Computed values

formula; system; method; remark; result
C-type Y2O3; aluminum–vacancy complex (AlY–VO), charge +2, on the Y site with 6 O at 2.25 to 2.33 Å, atom: O with 1 Al at 1.85 Å and 3 Y at 2.30 to 2.62 Å, 1.9 Å from the defect; r2SCAN meta-GGA; -; "net Bader charge on O in the ground state -1.58 e; change in O Bader charge relative to the perfect crystal -0.11 e"
reaction Ru(MeCp)2* → Ru(cyclo[C(CH2)CHCHCHCH])(MeCp)* + H* on Ru(0001) precovered with 7.5 CO per nm²; lateral cell area: 1.59 nm²; RPBE//rev-vdW-DF2; the reactant is unbound in this method, so this means little; intrinsic activation energy of the surface step, from the adsorbed reactant 0.47 eV
bare MgO(100); ordered monolayer of the alcohol C8H18O (R-OH → RO* + H*, R = octyl, H* on a surface anion), 3.25 molecules per nm², 2 per cell; r2SCAN+rVV10 on rev-vdW-DF2 geometries; "this kind of calculation missed its lab check; such changes were mostly too negative; protons moved, so the layer isn't quite the equation's product"; Φ_coated − Φ_uncoated (step in E_vac at zero band bending) -0.06 eV
corundum (Al2O3); molybdenum on the aluminum site (MoAl), charge +2, spin 1/2, about C1 symmetry, nucleus: Mo with 6 O at 1.81 to 2.02 Å, part of the defect and with the most spin; PBEsol on HSE06 geometries; "transition-metal guests' couplings missed their lab check; the orbital term is left out, and may be large"; "isotropic hyperfine coupling constant a_iso of ⁹⁵Mo 63.8 MHz; molybdenum-95 axial hyperfine coupling b (A∥ = a + 2b) 34.5 MHz"